First-principles data

When the reaction Hthd → C11H19O2* + H* (by C-H scission; Hthd = 2,2,6,6-tetramethyl-3,5-heptanedione (enol)) on clean (0001) facet of Ru (slab cell with a surface area of 1.57 nm²) is calculated with optB88-vdW//r2SCAN+rVV10 (remark: r2SCAN+rVV10 missed its lab check on barriers), the activation barrier (from the adsorbed state) is 0.55 eV and the transition-state energy (relative to the separated reactants) is -1.30 eV.
We ran LAK on r2SCAN geometries on a Ga atom (bonded to 4 O; 3.63 Å from the defect) at an O vacancy (charge 0; the missing O was bonded to 1 In, 2 Ga and 1 Zn; nearest metals In at 1.4 Å, Ga at 1.8 Å, Zn at 2.5 Å, Ga at 2.5 Å and Ga at 3.5 Å) in amorphous In-Ga-Zn oxide (In:Ga:Zn = 1:2:1) (remark: such values missed their lab check; a learned potential made the glass; the sign means little, as η is near 1) and found that its quadrupole coupling C_Q of ⁷¹Ga is 10.4 MHz.
We ran r2SCAN-D4/SMD//B3LYP-D4 with no outer waters and a literature proton hydration energy on the aqueous equilibrium [Zn(C3H2O4)(H2O)4] ⇌ [Zn(C3H2O4)(OH)(H2O)3]⁻ + H⁺ (ligand, in any protonation state: malonate) (remark: the same calculation in ωB97M-V/SMD missed its lab check; the method's mean absolute error on like measurements is 4.0 log units) and found that its pKa at 25 °C is 12.7.
When a Zn atom (bonded to 4 O at 1.95 to 2.14 Å) in amorphous 2:1:1 indium-gallium-zinc oxide (defect-free, melt-quenched sample 6) is calculated with HSE06 on r2SCAN geometries (remark: such values missed their lab check; a learned potential made the glass), the quadrupole coupling C_Q of ⁶⁷Zn is -13.4 MHz.
We ran PBE0-D3(BJ) on the gas-phase reaction AlH(CH3)F → Al(CH3)F + H (remark: not checked against measurements) and found that its reaction enthalpy at 298 K is 333.9 kJ/mol and its reaction entropy at 298 K and 1 bar is 111 J/(mol K).
We ran LAK on r2SCAN geometries on an In atom (bonded to 6 O at 2.09 to 2.42 Å) in amorphous indium zinc oxide with an atomic In:Zn ratio of 2:1 (defect-free, melt-quenched sample 2) (remark: such values missed their lab check, which had only other elements; a learned potential made the glass) and found that its quadrupole coupling C_Q of ¹¹⁵In is 188 MHz.
When a top Al atom (originally bonded to 3 O and 3 F) carrying 2 CH3CN on F-terminated α-Al$_{2}$O$_{3}$(0001) (15.3 F/nm²) (A = 1.37 nm² per surface cell) is calculated with r2SCAN+rVV10 (remark: a state may be metastable), the Bader charge of the Al atom is 2.63 e, the total Bader charge of the ligands is 0.09 e, the outward displacement of the Al atom is 1.68 Å, the length of the Al atom's shortest bond to the surface is 1.70 Å and the number of the Al atom's remaining bonds to the surface is 3.
When the gas-phase conversion of MoO$_{2}$Br$_{2}$ to MoO$_{2}$BrCl via protonolysis by HCl with release of HBr is calculated with r2SCAN-D4//ωB97X-D3(BJ) (remark: the same calculation in ωB97M-V missed its lab check on transition metals' reaction enthalpies), the reaction enthalpy at 298 K is 3.6 kJ/mol.
When HCl on unpassivated hexagonal La$_{2}$O$_{3}$(0001) (molecularly adsorbed at 0.83 per nm²) is calculated with RPA@PBEsol//r2SCAN+rVV10 (remark: not checked against measurements; at best metastable, as a reacted form is lower in r2SCAN+rVV10), the adsorption energy (negative if bound) is -0.20 eV.
When the reaction O-[C2H6ClSi]* + MoO2Cl2 → O-MoOCl2(O[C2H6ClSi])* at a full inhibitor layer of dichlorodimethylsilane (bound by SiMe2Cl2 + H* → SiC2H6Cl* + HCl; 2.8 per nm²) on amorphous SiO$_{2}$ with 4.1 OH/nm² (slab cell with a surface area of 1.45 nm²) is calculated with optB88-vdW//r2SCAN+rVV10 (remark: not checked against measurements; one patch of a glass that a learned potential made; the slab has a lower form), the transition-state energy (relative to the separated reactants) is 1.06 eV, the activation barrier (from the adsorbed state) is 1.61 eV and the reaction energy (from the separated reactants to the adsorbed products) is -0.42 eV.
We ran scalar-relativistic r2SCAN on the B–I pair (neutral atoms, isolated) (CM-frame energies, classical scattering off the repulsive wall of the lowest electronic state found) (remark: not checked against measurements) and found that its momentum-transfer cross section (at 100 eV) is 2.95 Å², its momentum-transfer cross section (at 300 eV) is 1.59 Å², its momentum-transfer cross section (at 1000 eV) is 0.724 Å² and its momentum-transfer cross section (at 3000 eV) is 0.302 Å².
We ran rev-vdW-DF2 on (CH$_{3}$)$_{3}$CN on Si-terminated tetragonal WSi$_{2}$(112) and found that its shortest bond from adsorbate N to surface Si is 1.81 Å, its shortest bond from adsorbate N to surface W is 2.29 Å, its longest C-C bond length within the adsorbate is 1.54 Å and its C-N bond length within the adsorbate is 1.53 Å.
When the reaction [C4H8O]* + Ru(PhEt)(Et-chd) → [C4H8O]Ru(PhEt)* + Et-chd (Ru(PhEt)(Et-chd) = (1-ethyl-1,4-cyclohexadiene)(ethylbenzene)ruthenium) at a full inhibitor layer of butanal (bound by butanal → C4H8O*; 0.9 per nm²) on a-Si$_{3}$N$_{4}$ with an areal density of 4.3 per nm² for NH$_{2}$ and 4.3 per nm² for NH (lateral cell area 1.16 nm², under 10 Pa of gas) is calculated with transition-state theory on optB88-vdW//r2SCAN+rVV10 (remark: not checked against measurements; a spectator ligand has slipped on or left its metal; from a constrained structure, not a true saddle; its edge-sharing tetrahedra may be unusually reactive; one patch of a glass that a learned potential made; the constraint may raise the top; the slab has a lower form; with estimated vibrations), the log10 of the net rate per site in s⁻¹, ignoring competing reactions (150 °C) is -28.1, the log10 of the net rate per site in s⁻¹, ignoring competing reactions (250 °C) is -22.6 and the log10 of the net rate per site in s⁻¹, ignoring competing reactions (350 °C) is -18.9.
When CH$_{3}$F_ad on N-term. ε-TaN(10$\bar{1}$1) is calculated with detailed balance with unit sticking on r2SCAN+rVV10//rev-vdW-DF2 (remark: the same calculation in rev-vdW-DF2 missed its lab check on binding energies), the log10 of the desorption rate constant in s⁻¹ (200 °C) is 5.5, the log10 of the desorption rate constant in s⁻¹ (300 °C) is 7.1 and the log10 of the desorption rate constant in s⁻¹ (400 °C) is 8.3.
When TS1 for In–As cleavage by HCl in the InAs cluster model In(OH)$_{2}$(H$_{2}$O)-AsH$_{2}$ in aqueous solution (3 further explicit waters, etchant at 1 mol/L, its parts already together, a path on which the metal first binds the new group; at this point: In-Cl forms) is calculated with ωB97M-V/SMD//B3LYP-D4, the In-As Wiberg bond order (bond to the leaving group) is 0.99, the intrinsic atomic orbital charge on the central In is 1.24 e, the intrinsic atomic orbital charge on the leaving As is -0.10 e and the In-Cl Wiberg bond order (forming bond) is 0.25.
When *SiCl$_{2}$N(CH$_{3}$)$_{2}$ → *SiClN(CH$_{3}$)$_{2}$ + *Cl on the Co/Si-terminated CoSi(100) facet is calculated with RPBE//rev-vdW-DF2 (remark: not checked against measurements), the reaction energy (each species adsorbed separately) is 0.24 eV.
When the aqueous oxidation of the Ge-Si bond of Ge(OSiH3)2(SiH3)-SiH3 (a cluster model of SiGe under its native oxide) by HO2⁻ (3 further explicit waters, etchant at 1 mol/L, multistep oxidation) is calculated with r2SCAN-D4/SMD//B3LYP-D4 (remark: this method missed its lab check; no saddle was found, so a constrained structure stands in for it), the Gibbs energy of the second transition state relative to the separated reactants (Ge-Si breaks, 25 °C) is -1.3 kJ/mol.
When Mo(N(CH3)2)4 adsorbed on Mo(110) precovered with 11.4 H per nm² (lateral cell area: 1.75 nm²) is calculated with optB88-vdW//rev-vdW-DF2 (remark: the same calculation in rev-vdW-DF2 missed its lab check on clean surfaces), the adsorption energy (negative if bound) is -2.95 eV.
We ran CCSD(T)//ωB97X-D3(BJ) on the gas-phase dissociative electron attachment e⁻ + Co(EtCp) → Co⁻ + EtCp (remark: not checked against measurements) and found that its thermochemical threshold energy at 0 K is 2.30 eV.
We ran HISS + transition-state theory with a kT/h prefactor on ordinary oxygen site in the vicinity of the interface of amorphous SiO$_{2}$ on amorphous InGaZnO$_{4}$ (4.3 Å into the amorphous InGaZnO4 from interface 2, total charge +1, reaction: O-H → H on another O, sought towards the channel's middle) (remark: one path at one site in one model; the products have a lower arrangement; not checked against measurements) and found that its log10 of the zero-point-corrected reverse rate per second (at 125 °C) is 7.2 and its log10 of the zero-point-corrected reverse rate per second (at 400 °C) is 9.8.
When regular In-O bond near the a-HfO$_{2}$/a-In$_{2}$O$_{3}$ interface (0.5 Å into the amorphous In2O3 from interface 1, total charge 0, reaction: among the atoms of In-O + H2, a step that breaks In-O, In-O, In-O, In-O, In-O, In-O and H-H and forms In-O, In-O, In-O, In-H, In-H, In-O, In-O, In-O and O-H) is calculated with RPBE (remark: one path at one site in one model; a more direct path may be much lower; not checked against measurements), the energy of the transition state relative to the neutral site alone and H2 in the gas is 2.44 eV.
When Si–Si bond rupture in aqueous medium with HF$_{2}$⁻ as the etching species (silicon represented by the cluster SiH$_{2}$F–SiH$_{3}$) (with 3 extra explicit water molecules and 1 M etchant, via an associative route) is calculated with PBE0-D3(BJ)/SMD//B3LYP-D4 (remark: this method missed its lab check), the Gibbs energy of the reactant complex relative to the separated reactants (25 °C) is 25.5 kJ/mol, the Gibbs energy of the first intermediate relative to the separated reactants (adduct, 25 °C) is 13.1 kJ/mol, the Gibbs energy of the second transition state relative to the separated reactants (Si-Si breaks, 25 °C) is 70.5 kJ/mol, the Gibbs energy of the second intermediate relative to the separated reactants (with the bond broken and a new group on the center, 25 °C) is 65.9 kJ/mol, the Gibbs energy of the third intermediate relative to the separated reactants (with the bond broken and a new group on the center, 25 °C) is 50.5 kJ/mol and the Gibbs energy of the product complex relative to the separated reactants (25 °C) is -92.9 kJ/mol.
When tetragonal (P42/nmc) ZrO2 with Gd on 12.5% of the cation sites and compensating vacancies on 3.12% of the O sites (clamped to the polar phase's (111) plane at 0% biaxial strain, in its own lowest orientation, one quasi-random Zr28Gd4O62 cell) is calculated with r2SCAN+rVV10 (remark: the tetragonal cell is distorted, and is tetragonal only on average), the density is 6.301 g/cm³ and the effective polar phonon frequency is 250 cm-1.
We ran transition-state theory on r2SCAN+rVV10 on bis(ethylcyclopentadienyl)ruthenium adsorbed on a full inhibitor layer of hexanethiol (bound by HexSH → C6H13S* + ½ H2; 6.1 per nm²) on clean (111) facet of Cu (lateral cell area 1.48 nm², under 10 Pa of gas) (remark: not checked against measurements; with estimated vibrations) and found that its log10 of the equilibrium fractional coverage by the intact molecule, ignoring reactions (250 °C) is -10.8.